HSE06+D3 run on monoclinic MgSb₂F₈ (#12), atomically thin sheet, layer count 2 finished: calculated band gap E_g = 6.35 eV
r²SCAN run on rhombohedral Mg₄Pt₂Ag (#166) finished: volume per atom = 18.0 Å³ per atom
DFT-LDA run on monoclinic RbKAgP (#11), neutral silver-site vacancy, 32-atom supercell, referenced to the pure elements (remark: doubtful: it includes the strain energy of another functional's geometry) finished: formation enthalpy = 1.52 eV
HSE run on orthorhombic MnSn₄ (#69) finished: D(E) averaged from about 0.4 eV below to about 0.4 eV above E_F = 0.378 states/eV per atom, maximum site-projected spin moment = 3.761 μ_B
HISS run on trigonal CsKNaP (#164) finished: calculated largest gap near E_F = 1.217 eV, calculated energy gap between occupied and unoccupied states = 1.217 eV
BEEF-vdW run on Rh4Co (R-3m), (10-11) surface, 4.6 Å film finished: D(E) averaged from about 0.2 eV below to about 0.2 eV above E_F = 1.633 states/eV per atom, spin polarization ratio near the Fermi energy = -20.35 %, maximum site-projected spin moment = 1.873 μ_B
r2SCAN+rVV10 run on Sn2TiO4 (P42/mbc), Tl substituting for Sn, 1 in 8 finished: substitution energy = 1.22 eV
GGA-PBEsol run on tetragonal BaIrGe (#129), (100) surface plane, 6.3 Å thick finished: work function Φ = 2.47 eV
r2SCAN+SOC run on rhombohedral SrRu₂IrGa₄ (#166), neutral iridium-site vacancy, 32-atom supercell, referenced to the pure elements (remark: doubtful: it includes the strain energy of another functional's geometry) finished: formation enthalpy = 0.85 eV
GGA-PBEsol run on CaIr2GaSi, (100) film, about 8 Å thick (on the ordered crystal's own axes), with Sr for the outermost Ca (remark: doubtful) finished: D(E) averaged from about 0.2 eV below to about 0.2 eV above E_F = 0.440 states/eV per atom
r²SCAN run on tetragonal Ba₃Fe₂O₅Te (#123), neutral oxygen-site vacancy (site 1 of 2), 33-atom supercell (remark: not the ground state) finished: average outward displacement of the defect's nearest neighbors = 0.151 Å, maximum change in position of a host atom = 0.151 Å
r²SCAN run on orthorhombic Ag₅Sn (#65) finished: lattice parameter along the a axis = 4.272 Å, lattice constant b = 12.04 Å, cell parameter along the c axis = 4.271 Å, D_calc = 9.949 g cm⁻³, mean nearest-neighbor separation = 2.900 Å, minimum distance between any two atoms = 2.871 Å
HSE12 run on tetragonal Nb₅VW₄ (#123), (110) surface plane, 9.0 Å thick finished: calculated band gap E_g = 0.00 eV
GW (G0W0@r2SCAN) run on monoclinic La₃NOS₂ (#12), selenium-on-sulfur substitution (6-fold site), substituted fraction x = 1/8 finished: calculated largest gap near E_F = 2.938 eV, calculated energy gap between occupied and unoccupied states = 2.938 eV
r2SCAN+SOC run on Ti3Ni4 (R-3), Zr substituting for Ni (8-fold site), 6.25% Zr finished: D(E) averaged from about 0.4 eV below to about 0.4 eV above E_F = 0.867 states/eV per atom
r²SCAN run on Ta5W4Al (P4/mmm), (110) surface, 9.2 Å film finished: calculated band gap E_g = 0.00 eV
GGA-PBEsol run on tetragonal BaPt₄Si₄ (#87), (100) surface plane, 16.9 Å thick finished: surface energy σ = 1.36 J/m^2
HSE run on monoclinic Pb₂CdTeSe₂ (#5) finished: calculated band gap E_g = 0.68 eV
PET-OMat-S (machine-learned potential) run on Ta2WMo (Fm-3m), neutral W vacancy, 32-atom cell, from the pure elements finished: formation enthalpy = 3.13 eV
r2SCAN+D3(BJ)-ATM run on ScCu5 (F-43m) finished: D(E) averaged from about 0.4 eV below to about 0.4 eV above E_F = 0.516 states/eV per atom
r²SCAN run on tetragonal Au₄Ag₅ (#139), (110) surface plane, 12.2 Å thick finished: mean nearest-neighbor separation = 2.880 Å, slab thickness d between the centres of the outermost atoms = 10.34 Å, minimum distance between any two atoms = 2.864 Å
r²SCAN run on rhombohedral Ba₂LaRuO₆ (#148), germanium-on-ruthenium substitution, substituted fraction x = 1/4 (remark: not the ground state) finished: lattice parameter along the a axis = 6.058 Å, cell parameter along the c axis = 14.68 Å, average bond length at the dopant site (6 nearest neighbors) = 1.933 Å, relative change in volume per atom = -0.914 %
r2SCAN+rVV10 run on orthorhombic Sr₄GaSi₃ (#25), lead-on-gallium substitution, substituted fraction x = 1/4 (remark: doubtful: the average over energy may be far from the value at the Fermi level itself, and can even change the other way) finished: D(E) averaged from about 0.4 eV below to about 0.4 eV above E_F = 0.310 states/eV per atom
r²SCAN run on CsAuZnSe2 (C2/m) finished: lattice parameter along the a axis = 6.335 Å, lattice constant b = 13.82 Å, cell parameter along the c axis = 6.690 Å